[r2SCAN] Mg2SeS in I-42d: root-mean-square displacement of Mg along one axis at 298 K = 0.116 angstrom, root-mean-square displacement of Se along one axis at 298 K = 0.109 angstrom, root-mean-square displacement of S along one axis at 298 K = 0.107 angstrom